Calculated properties

r2SCAN-D4/SMD//B3LYP-D4 gives the aqueous cleavage of the Ti-O bond of Ti(OH)2F-OTi(OH)3 (a cluster model of TiO2) by water (3 further explicit waters, in pure water, hydrolysis) (remark: this method missed its lab check; the metal has fewer neighbors than in many solids, so may react far more easily than its film; the metal may hold too few waters; ωB97M-V's barriers on metals are below measured ones; forms with a further bridge, which can be much lower, were left out) a largest free energy barrier at 25 °C measured from the reactants or any preceding minimum of 42.4 kJ/mol and a log10 of the reaction rate per bond in 1/s from the Eyring equation for pure water at 25 °C of 5.4.